Calculated properties

CoMnS2 (R-3m, #166) by PBE => enthalpy of formation -0.27 eV atom⁻¹
Nb2Sc2Sr3BaO12 (P4mm, #99) by revPBE (remark: doubtful: it includes the strain energy of another functional's geometry) => enthalpy of formation -3.05 eV atom⁻¹
SiGe3S8 (C2) by PBEsol => enthalpy of formation -0.36 eV atom⁻¹
ScAlO3 (C2/m, #12) by SevenNet-l3i5 (machine-learned potential) => enthalpy of formation -3.17 eV atom⁻¹
PtSn2S2Se4 (Cm, #8) by PBE+D3(BJ) => enthalpy of formation -0.42 eV atom⁻¹
ordered Zr0.25Ti0.75O2 (Cmmm, #65) by LDA => enthalpy of formation -3.46 eV atom⁻¹
Ag2IBr (P4/nmm) by PBE+D3(BJ) (remark: doubtful: it includes the strain energy of another functional's geometry) => enthalpy of formation -0.46 eV atom⁻¹
1T-TiSe2 by PET-OMat-S (machine-learned potential) (remark: doubtful: it includes the strain energy of another functional's geometry) => enthalpy of formation -1.08 eV atom⁻¹
Pt3NiGeSi3 (Pm, #6) by RPBE (remark: doubtful: it includes the strain energy of another functional's geometry) => enthalpy of formation -0.52 eV atom⁻¹
Si2GeC (I212121) by PET-OMat-S (machine-learned potential) => enthalpy of formation 0.23 eV atom⁻¹
TiTaSi4 (Amm2) by PBE (remark: doubtful: it includes the strain energy of another functional's geometry) => enthalpy of formation -0.43 eV atom⁻¹
alpha-PbO2-type SnO2 (Pbcn, #60) by PBEsol+D3(BJ) (remark: doubtful: it includes the strain energy of another functional's geometry) => enthalpy of formation -1.82 eV atom⁻¹; vs lab value: SnO2 (tetragonal, P42/mnm): formation enthalpy -581 kJ/mol, or -2.01 eV/atom (293 K)
AlIn3Ga2As6 (P1) by PBEsol+D3(BJ) (remark: doubtful: it includes the strain energy of another functional's geometry) => enthalpy of formation -0.21 eV atom⁻¹
Co2Hf3Si3 (Cmcm, #63) by r²SCAN+rVV10 => enthalpy of formation -0.84 eV atom⁻¹
ordered Ge0.5Si0.5O2 (Cmmm, #65) by PBEsol (remark: doubtful: it includes the strain energy of another functional's geometry) => enthalpy of formation -2.16 eV atom⁻¹
Cu3Au-type Ir3Sc by PET-MAD-S 1.6 (machine-learned potential) => enthalpy of formation -0.67 eV atom⁻¹
SnSi2Ge3 (P3m1, #156) by PET-OMat-S (machine-learned potential) => enthalpy of formation 0.08 eV atom⁻¹
herzenbergite (SnS) by PET-MAD-S 1.6 (machine-learned potential) (remark: doubtful: it includes the strain energy of another functional's geometry) => enthalpy of formation -0.50 eV atom⁻¹; vs lab value: formation enthalpy -100 kJ/mol (298 K)
HfSiO4 (P2, #3) by PBE (remark: doubtful: it includes the strain energy of another functional's geometry) => enthalpy of formation -2.93 eV atom⁻¹; vs lab value: HfSiO4 (hafnon (zircon structure), I41/amd): formation enthalpy -2050.6 kJ/mol (298 K, drop solution calorimetry)
TaMoSe4 (Cm) by PET-OMat-S (machine-learned potential) (remark: doubtful: it includes the strain energy of another functional's geometry) => enthalpy of formation -0.71 eV atom⁻¹
Mg6CdHgF16 (C2/m) by PBEsol => enthalpy of formation -3.09 eV atom⁻¹
AlBN2 (P3m1, #156) by MACE-MPA-0 (machine-learned potential) => enthalpy of formation -0.97 eV atom⁻¹
MnCoB4 (Pmm2) by PET-OMat-S (machine-learned potential) => enthalpy of formation -0.25 eV atom⁻¹
Si3CGe2 (I-4m2, #119) by PBE (remark: doubtful: it includes the strain energy of another functional's geometry) => enthalpy of formation 0.32 eV atom⁻¹
PbSrF4 (R-3m, #166) by PBE => enthalpy of formation -3.16 eV atom⁻¹
Al3N2P (P3m1, #156) by PBE => enthalpy of formation -0.86 eV atom⁻¹
SbAs3Ta4O16 (P2, #3) by MACE-MPA-0 (machine-learned potential) => enthalpy of formation -2.33 eV atom⁻¹
SnGeSb4Se8 (Cm), sheet, 1 layer by PBE+D3(BJ) => enthalpy of formation -0.23 eV atom⁻¹
SrPd3Pt2 (Cmmm) by MACE-MPA-0 (machine-learned potential) => enthalpy of formation -0.47 eV atom⁻¹
Nb2O5 (Pbam) by r2SCAN => enthalpy of formation -2.80 eV atom⁻¹; vs lab value: Nb2O5 (monoclinic): formation enthalpy -1897 kJ/mol (298 K)
In4Te2SeS (Pm) by PET-MAD-S 1.6+D3(BJ) (machine-learned potential) => enthalpy of formation -0.56 eV atom⁻¹
Sn2Si3C4Ge (P1, #1) by r2SCAN (remark: doubtful: it includes the strain energy of another functional's geometry) => enthalpy of formation 0.31 eV atom⁻¹